Fe3Al (space group Fm-3m)
functional: DFT (r2SCAN)
ρ: 6.67 g/cc
formation energy with respect to competing phases: 46 meV atom⁻¹
crystal binding energy relative to isolated atoms: 4.54 eV per atom
DOS at the Fermi level: 1.13 per eV per atom
measured: density 6.72 g/cm³ (DO3, listed for Cr-containing Fe3Al (about 5% Cr, minor Mo, Nb, Zr, B))

Zn2SrO3 (space group Immm, orthorhombic)
functional: r2SCAN+rVV10
ρ: 6.06 g/cc
formation energy with respect to competing phases: 24 meV atom⁻¹
crystal binding energy relative to isolated atoms: 4.43 eV per atom